Computed values

When silicon incorporated on the sulfur sublattice in CdI2-type HfS2 (1/18 substitution) is calculated with LDA (remark: doubtful), the net spin moment of the cell is 0.500 μB and the largest spin moment on one atom is 0.242 μB.
We ran r²SCAN on germanium incorporated on the tungsten sublattice in sanmartinite (WZnO4) (1/4 substitution) and found that its net spin moment of the cell is 2 μB and its largest spin moment on one atom is 0.749 μB.